DFT (r2SCAN) gives tetragonal HgBeGe2As4 in I-4 a cell volume per atom of 22.4 Å³ per atom.
r2SCAN+rVV10 predicts that rhombohedral Ba2NF in R-3m has a cell volume per atom of 22.5 Å³ per atom.